First-principles data

With DFT-r2SCAN, we obtain for Ru₂GaAs (P2₁, no. 4) a bulk modulus of 177 GPa.